## W5Mo2N7 (P-6m2), +1% uniaxial strain along [0001]
r2SCAN results
density of states within about 0.4 eV of the Fermi level: 0.516 states/eV per atom
energy relative to the unstrained cell: 1.486 meV/atom
uniaxial stress, positive in tension: 4.790 GPa

## trigonal C3HfTaV (P-3m1)
rSCAN results
density of states within about 0.4 eV of the Fermi level: 0.324 states/eV per atom

## TaNb4VN6 (P-6), +2% uniaxial strain along [1-100]
PBEsol results
density of states within about 0.4 eV of the Fermi level: 0.217 states/eV per atom
energy relative to the unstrained cell: 5.270 meV/atom
uniaxial stress, positive in tension: 7.872 GPa

## NbW3O8 (Cmmm), +4.5% uniaxial strain along [001], other dimensions held
vdW-DF-cx results
remark: doubtful: the cells may differ in a second way, such as a distortion that only some of them made, so their differences needn't come from the stated change
density of states within about 0.4 eV of the Fermi level: 0.414 states/eV per atom

## hexagonal CoSb3Sc5 (P63/mcm)
PBE results
remark: doubtful
density of states within about 0.4 eV of the Fermi level: 0.837 states/eV per atom
largest spin moment on one atom: 0.216 μB

## Ga2B4N5As (P3m1), at 1.5 GPa
SCAN results
density of states within about 0.4 eV of the Fermi level: 0.179 states/eV per atom

## tetragonal Fe12PdPt3 (I4/mmm), +2% uniaxial strain along [001], other dimensions held
PBEsol results
density of states within about 0.4 eV of the Fermi level: 1.143 states/eV per atom
spin polarisation near the Fermi level: -40.51 %
largest spin moment on one atom: 2.696 μB
energy relative to the unstrained cell: 2.995 meV/atom
uniaxial stress, positive in tension: 3.721 GPa

## monoclinic Ni2RuSi8Ti (P2/m)
PBEsol results
density of states within about 0.4 eV of the Fermi level: 0.329 states/eV per atom

## Cu2SSe (P3m1), -1.5% biaxial strain in the (0001) plane
LDA results
density of states within about 0.4 eV of the Fermi level: 0.298 states/eV per atom
energy relative to the unstrained cell: 5.005 meV/atom
mean in-plane stress, positive in tension: -2.996 GPa

## FePtNi6 (Cmcm), +1.5% biaxial strain in the (010) plane
PBE results
density of states within about 0.4 eV of the Fermi level: 1.138 states/eV per atom
spin polarisation near the Fermi level: -58.11 %
largest spin moment on one atom: 2.876 μB

## tetragonal ordered TiW0.5Mo0.5Al6 (P4/mmm)
PBEsol results
density of states within about 0.4 eV of the Fermi level: 0.355 states/eV per atom

## orthorhombic ordered W0.5Mo0.5IrO4 (Pmmm)
PBE results
density of states within about 0.4 eV of the Fermi level: 0.367 states/eV per atom

## orthorhombic MoReS8W2 (Imm2), -3.6% uniaxial strain along [100], other dimensions held
optB88-vdW results
density of states within about 0.4 eV of the Fermi level: 0.212 states/eV per atom
energy relative to the unstrained cell: 14.28 meV/atom
uniaxial stress, positive in tension: -7.625 GPa

## tetragonal ClMgPV (P4/mmm), -0.75% biaxial strain in the (001) plane
PBEsol results
remark: doubtful
density of states within about 0.4 eV of the Fermi level: 0.688 states/eV per atom

## trigonal Nb3Se7TeW (P3m1), -0.75% biaxial strain in the (0001) plane
PBE+D3(BJ) results
remark: doubtful
density of states within about 0.4 eV of the Fermi level: 0.599 states/eV per atom

## Mn2CoPdNi12 (I4/mmm)
PBEsol results
density of states within about 0.4 eV of the Fermi level: 1.297 states/eV per atom
spin polarisation near the Fermi level: -33.40 %
largest spin moment on one atom: 3.137 μB

## trigonal CGe11 (P3m1), -0.8% biaxial strain in the (0001) plane
SCAN results
density of states within about 0.4 eV of the Fermi level: 0.072 states/eV per atom

## orthorhombic ordered TiGa0.5Al0.5 (Pmm2), +3% uniaxial strain along [100]
rev-vdW-DF2 results
density of states within about 0.4 eV of the Fermi level: 0.779 states/eV per atom

## HfZr3N4 (P-3m1), P-3m1 order with 25% unlike pairs
PW91 results
density of states within about 0.4 eV of the Fermi level: 0.275 states/eV per atom

## hexagonal ordered Ta0.5Nb0.5C (P-6), -2.4% biaxial strain in the (0001) plane
PBE results
remark: doubtful: the cell may not be fully relaxed
density of states within about 0.4 eV of the Fermi level: 0.478 states/eV per atom

## orthorhombic Cd3Hg3STe5 (Pmmm)
r2SCAN+SOC results
density of states within about 0.4 eV of the Fermi level: 0.320 states/eV per atom

## orthorhombic MoReSe4 (Pmma), at 2 GPa
r2SCAN+rVV10 results
density of states within about 0.4 eV of the Fermi level: 0.379 states/eV per atom

## hexagonal C3Hf4Si (P63/mmc)
revPBE results
remark: doubtful
density of states within about 0.4 eV of the Fermi level: 0.196 states/eV per atom

## TaNbAl6 (C2/m), +0.8% uniaxial strain along [001]
r2SCAN results
density of states within about 0.4 eV of the Fermi level: 0.140 states/eV per atom
energy relative to the unstrained cell: 0.829 meV/atom
uniaxial stress, positive in tension: 2.157 GPa